aqueous cleavage of the Ge-S bond of Ge(OH)3-SGeH3 (a cluster model of sulfur-passivated germanium) by HF, 3 added explicit waters, c(etchant) = 1 mol/L, along the associative path / ωB97M-V/SMD//B3LYP-D4 (remark: this method missed its lab check; no saddle was found, so a constrained structure stands in for it) / TS3 electronic energy (Ge-S bond breaks, vs. free reactants): 3.8 kJ/mol
Ga-P bond breaking by H₃PO₄(aq) in GaP modeled as a Ga(OH)₂(H₂O)-PH₂ cluster, etchant at 1 mol/L, no additional explicit waters, path with prior binding of the new group to the metal / ωB97M-V/SMD//B3LYP-D4 (remark: this method missed its lab check; no saddle was found, so a constrained structure stands in for it; includes the metal's uptake of water; the metal may hold too few waters) / TS3 electronic energy (Ga-P bond breaks, vs. free reactants): -70.4 kJ/mol
Si-N cleavage at SiF₂-NH in the silicon nitride ring model SiF₂NH(SiH₂NH)₃ by HF + H₃O⁺ (aq), 3 extra explicit H2O, [preassociated etchant] = 1 M, associative mechanism / ωB97M-V/SMD//B3LYP-D4 (remark: this method missed its lab check; no saddle was found, so a constrained structure stands in for it) / TS3 electronic energy (Si-N bond breaks, vs. free reactants): -71.1 kJ/mol